Formula; Symmetry; Case; Functional; Result
Sn₂CaBaO₆; Pmn2₁; -; r²SCAN; "strongest infrared line 276 cm-1; strongest infrared line's intensity 1003 km/mol; total infrared intensity 7736 km/mol; highest polar longitudinal frequency 743 cm-1"
SrMg2P2; P-3m1; at 300 K; r²SCAN; "lattice thermal conductivity 7.4 W/(m K); isotopically pure lattice thermal conductivity 7.6 W/(m K); lattice thermal conductivity in 100 nm grains 4.5 W/(m K); lattice thermal diffusivity 4.6 mm²/s; isochoric heat capacity 1.61 MJ/(m³ K); heat capacity weighted anharmonic linewidth percent of frequency 1.1"
GaInN₂; Pmc2₁; holes in the valence band; PBEsol on HSE06 bands + SOC; "density of states mass of all valleys at 300 K 1.2 m_e; effective density of states at 300 K 3.5 ×10¹⁹ per cm³; modelled Seebeck coefficient at 1e18 per cm3 at 300 K 480 μV/K; modelled highest power factor at 300 K 18 μW/(cm K²); electronic permittivity 6.20; static permittivity 11.4"
Ba3Sc2WO9; P-3m1; -; r²SCAN; static dielectric constant 33